When the gas-phase reaction GeF2Cl2 → GeFCl2 + F is calculated with a collision-limit estimate on ωB97M-V//PBE0-D3(BJ) (remark: not checked against measurements), the upper-limit estimate of log10(k_∞ / s⁻¹) at T = 200 °C is -37.3, the upper-limit estimate of log10(k_∞ / s⁻¹) at T = 300 °C is -27.7 and the upper-limit estimate of log10(k_∞ / s⁻¹) at T = 400 °C is -21.0.
We ran a collision-limit estimate on ωB97M(2)//PBE0-D3(BJ) on the gas-phase reaction Ti(NH2)3(NMe2) → Ti(NH2)2(NMe2) + NH2 (remark: not checked against measurements) and found that its upper-limit estimate of log10(k_∞ / s⁻¹) at T = 200 °C is -22.2, its upper-limit estimate of log10(k_∞ / s⁻¹) at T = 300 °C is -15.2 and its upper-limit estimate of log10(k_∞ / s⁻¹) at T = 400 °C is -10.3.
We ran a collision-limit estimate on r2SCAN-D4//PBE0-D3(BJ) on the gas-phase reaction SiMe3(dmp) → SiMe3 + dmp (dmp: 3-dimethylaminopropyl) (remark: not checked against measurements) and found that its upper-limit estimate of log10(k_∞ / s⁻¹) at T = 200 °C is -17.1, its upper-limit estimate of log10(k_∞ / s⁻¹) at T = 300 °C is -10.5 and its upper-limit estimate of log10(k_∞ / s⁻¹) at T = 400 °C is -5.9.
We ran a collision-limit estimate on r2SCAN-D4//PBE0-D3(BJ) on the gas-phase reaction CuCp(PEt3) → CuCp + PEt3 (remark: not checked against measurements) and found that its upper-limit estimate of log10(k_∞ / s⁻¹) at T = 200 °C is -11.4, its upper-limit estimate of log10(k_∞ / s⁻¹) at T = 300 °C is -6.2 and its upper-limit estimate of log10(k_∞ / s⁻¹) at T = 400 °C is -2.6.
We ran a collision-limit estimate on r2SCAN-D4//PBE0-D3(BJ) on the gas-phase reaction Al(NMe2)(OH)2 → Al(OH)2 + NMe2 (remark: not checked against measurements) and found that its upper-limit estimate of log10(k_∞ / s⁻¹) at T = 200 °C is -19.7, its upper-limit estimate of log10(k_∞ / s⁻¹) at T = 300 °C is -13.0 and its upper-limit estimate of log10(k_∞ / s⁻¹) at T = 400 °C is -8.3.
When the gas-phase reaction CoCp(CO)(py) → CoCp(CO) + pyridine (py: pyridine) is calculated with a collision-limit estimate on r2SCAN-D4//PBE0-D3(BJ) (remark: not checked against measurements; a ground state's spin is unsure), the upper-limit estimate of log10(k_∞ / s⁻¹) at T = 200 °C is 10.7, the upper-limit estimate of log10(k_∞ / s⁻¹) at T = 300 °C is 12.0 and the upper-limit estimate of log10(k_∞ / s⁻¹) at T = 400 °C is 12.8.
When the gas-phase reaction WCl5(NH2) → WCl4(NH2) + Cl is calculated with a collision-limit estimate on PBE0-D3(BJ) (remark: not checked against measurements), the upper-limit estimate of log10(k_∞ / s⁻¹) at T = 200 °C is -3.9, the upper-limit estimate of log10(k_∞ / s⁻¹) at T = 300 °C is -0.2 and the upper-limit estimate of log10(k_∞ / s⁻¹) at T = 400 °C is 2.3.
When the gas-phase reaction ScCp2Et → ScCp2 + Et is calculated with a collision-limit estimate on CCSD(T)//PBE0-D3(BJ) (remark: not checked against measurements), the upper-limit estimate of log10(k_∞ / s⁻¹) at T = 200 °C is -8.3, the upper-limit estimate of log10(k_∞ / s⁻¹) at T = 300 °C is -3.3 and the upper-limit estimate of log10(k_∞ / s⁻¹) at T = 400 °C is 0.1.
When the gas-phase reaction PH2(SiH3) → PH2 + SiH3 is calculated with a collision-limit estimate on r2SCAN-D4//PBE0-D3(BJ) (remark: not checked against measurements), the upper-limit estimate of log10(k_∞ / s⁻¹) at T = 200 °C is -13.1, the upper-limit estimate of log10(k_∞ / s⁻¹) at T = 300 °C is -7.7 and the upper-limit estimate of log10(k_∞ / s⁻¹) at T = 400 °C is -4.0.
We ran a collision-limit estimate on r2SCAN-D4//PBE0-D3(BJ) on the gas-phase reaction Ti(NH2)(NMe2)3 → Ti(NH2)(NMe2)2 + NMe2 (remark: not checked against measurements) and found that its upper-limit estimate of log10(k_∞ / s⁻¹) at T = 200 °C is -15.3, its upper-limit estimate of log10(k_∞ / s⁻¹) at T = 300 °C is -9.2 and its upper-limit estimate of log10(k_∞ / s⁻¹) at T = 400 °C is -4.9.
When the gas-phase reaction ZnCl(NiPr2) → ZnCl + NiPr2 is calculated with a collision-limit estimate on ωB97M-V//PBE0-D3(BJ) (remark: not checked against measurements; unsure, as CCSD(T) disagrees), the upper-limit estimate of log10(k_∞ / s⁻¹) at T = 200 °C is -13.9, the upper-limit estimate of log10(k_∞ / s⁻¹) at T = 300 °C is -8.2 and the upper-limit estimate of log10(k_∞ / s⁻¹) at T = 400 °C is -4.2.
We ran a collision-limit estimate on CCSD(T)//PBE0-D3(BJ) on the gas-phase reaction Sr(dmap)2 → Sr(dmap) + dmap (dmap: 1-dimethylamino-2-propoxo) (remark: not checked against measurements) and found that its upper-limit estimate of log10(k_∞ / s⁻¹) at T = 200 °C is -28.7, its upper-limit estimate of log10(k_∞ / s⁻¹) at T = 300 °C is -19.9 and its upper-limit estimate of log10(k_∞ / s⁻¹) at T = 400 °C is -13.7.